transition-state theory on rev-vdW-DF2//r2SCAN+rVV10 gives the reaction N-H* + SiMe2Cl2 → N-SiMe2Cl* + HCl (SiMe2Cl2 = dichlorodimethylsilane) on amorphous Si₃N₄ with surface densities of 4.3 NH₂ and 4.3 NH per nm² (A = 1.16 nm², P = 10 Pa) (remark: this method missed its lab check on sticking probabilities; its edge-sharing tetrahedra may be unusually reactive; one patch of a glass that a learned potential made; the slab has a lower form) an Arrhenius activation energy at 250 °C, relative to the adsorbed state of 0.58 eV, a common logarithm of the forward reaction rate coefficient (per second, from the adsorbed state) at 250 °C of 6.8 and a log10 of the reaction probability at 250 °C of -6.6.